{"compound": "mitrofanovite Pt₃Te₄", "system": "S_Te (site 1 of 2), 1/16 substitution", "method": "optB88-vdW", "remark": "doubtful: it includes the strain energy of another functional's geometry", "substitutional energy [eV]": -0.06}
{"compound": "TaMoSiC₃", "space_group": "No. 156", "system": "N_C (next to 3 Mo and 1 Ta), 1/12 substitution", "method": "r²SCAN", "unit-cell parameter a [angstrom]": 3.175, "lattice constant c [angstrom]": 8.466, "doped-site bond distance d_avg, averaged over the 4 nearest neighbours [angstrom]": 2.016, "relative change in mean atomic volume [%]": -0.570}
{"compound": "LaTiAlGe2", "space_group": "I-4m2", "system": "(100) surface, 10.2 Å film", "method": "PBEsol", "N(E) within ~0.2 eV of EF [states/eV per atom]": 0.831}
{"compound": "NbTi₂SnS₈", "space_group": "No. 5", "method": "rev-vdW-DF2", "remark": "doubtful: it includes the strain energy of another functional's geometry", "E_form [eV/atom]": -1.09}